## cubic TlLaTe2 (space group Fm-3m, No. 225)
r2SCAN+rVV10 results
formation enthalpy: -1.19 eV per atom